DFT results

compound; space group; system; method; cell volume per atom [Å3/atom]
Mg5S3Se2; R3m; -; r2SCAN; 24.0
HfPtS2Se2; P3m1; +2% uniaxial strain along [1-100]; MACE-MPA-0+D3(BJ) (machine-learned potential); 21.6